Calculated properties

Formula	Case	Theory	Remark	Result
elementary step CHC* → CH* + C* on NiAl(100) with Al termination	-	optB88-vdW//rev-vdW-DF2	the same calculation in rev-vdW-DF2 missed its lab check	forward activation barrier from the adsorbed reactant 1.48 eV
amorphous 3:2:1 indium-gallium-zinc oxide	O atom (bonded to 2 In and 2 Zn; to 3 In and 2 Zn without the defect; 3.49 Å from the defect) at an O vacancy holding two H (charge +2; as one H on metal and a hydroxyl; the missing O was bonded to 2 In and 1 Ga; nearest metals In at 2.0 Å, In at 2.1 Å, Ga at 2.8 Å, Ga at 3.0 Å and Ga at 3.4 Å)	r²SCAN	such values missed their lab check; a learned potential made the glass	¹⁷O quadrupole coupling constant (C_Q) -3.70 MHz; η (EFG) 0.64